DFT results

- wurtzite aluminum antimonide, under +4.5% shear between [11-20] and [0001]: SCAN strain energy E_s 4.802 meV/atom, shear component of the stress tensor 1.158 GPa
- W6Ag (space group Fmmm), +0.8% biaxial strain in the (100) plane: PET-OMAD-S (machine-learned potential) strain energy E_s 2.189 meV/atom, mean in-plane stress σ_∥ (positive = tensile) 2.712 GPa
- Sc2GeSiO7 (space group Cm), under biaxial strain of -0.8% in the (001) plane: rigid-ion Morse (force field) strain energy E_s 1.024 meV/atom, mean in-plane stress σ_∥ (positive = tensile) -1.708 GPa
- C (carbon), ultrathin sheet, in-plane ε_xx = ε_yy = +1.5%: Tersoff (force field) strain energy E_s 13.76 meV/atom, mean in-plane stress (σ_xx + σ_yy)/2 (negative in compression) 5.275 N/m
- SnSi3Ge4 (space group Amm2), (010)-plane biaxial strain: -3%, cell clamped out of plane: LDA strain energy E_s 25.26 meV/atom, mean in-plane stress σ_∥ (positive = tensile) -6.254 GPa
- HfWO5 (space group Pmm2), (001)-plane biaxial strain: +2%, cell clamped out of plane: PBEsol strain energy E_s 15.50 meV/atom, mean in-plane stress σ_∥ (positive = tensile) 8.822 GPa
- ZrSSe (space group C2/m), -0.75% strain applied along the [010] axis: PET-OMat-S+D3(BJ) (machine-learned potential) strain energy E_s 0.470 meV/atom, σ (uniaxial, tension positive) -0.851 GPa
- KBiHf2O6 (space group Amm2), under biaxial strain of +4.5% in the (001) plane: PBE (remark: doubtful) strain energy E_s 47.69 meV/atom
- rock-salt PbTe (space group Fm-3m), +2.4% uniaxial strain along [001]: MACE-MPA-0 (machine-learned potential) strain energy E_s 5.179 meV/atom, σ (uniaxial, tension positive) 1.888 GPa
- Y2ScAlO6 (space group P-6m2), +1% biaxial strain in the (0001) plane: LDA strain energy E_s 2.090 meV/atom, mean in-plane stress σ_∥ (positive = tensile) 2.696 GPa
- TaV2MoCN3 (space group P3m1), under biaxial strain of +2.4% in the (0001) plane: LDA (VWN) (remark: doubtful: it includes the strain energy of another functional's geometry) strain energy E_s 56.38 meV/atom
- SnSi3C4 (space group P3m1), under biaxial strain of +1.5% in the (0001) plane: PET-OMAD-S (machine-learned potential) strain energy E_s 7.452 meV/atom, mean in-plane stress σ_∥ (positive = tensile) 6.614 GPa
- Eu2OTe (space group R-3m), uniaxial [11-20] strain of +2.4%, laterally clamped: MACE-MPA-0 (machine-learned potential) strain energy E_s 2.850 meV/atom, σ (uniaxial, tension positive) 1.474 GPa
- SnGeO4 (space group Pnc2), under biaxial strain of +1.5% in the (001) plane: rigid-ion Morse (force field) strain energy E_s 6.843 meV/atom, mean in-plane stress σ_∥ (positive = tensile) 6.787 GPa
- KScSTe (space group R3m), uniaxial [11-20] strain of +1.5%, laterally clamped: PBE strain energy E_s 1.318 meV/atom, σ (uniaxial, tension positive) 1.070 GPa
- Mn3TeO6 (manganese orthotellurate) (space group R-3), under biaxial strain of -1% in the (0001) plane: MACE-MPA-0 (machine-learned potential) (remark: not the ground state) strain energy E_s 1.627 meV/atom, mean in-plane stress σ_∥ (positive = tensile) -2.052 GPa